| compound | symmetry | system | theory | result |
|---|---|---|---|---|
| HfCu4Zn | F-43m, #216 | uniaxial strain ε = -0.5% along [110] | r2SCAN | density 10.34 g/cm^3; mean nearest-neighbour (NN) spacing 2.546 Å; smallest first-neighbour distance of hafnium 2.830 Å; longest Hf bond length in the first coordination shell 2.965 Å; mean strain normal to the load axis 0.139 % |
| La3CuSiSe7 | P6_3, #173 | - | PBEsol | volume per atom 25 Å3/atom |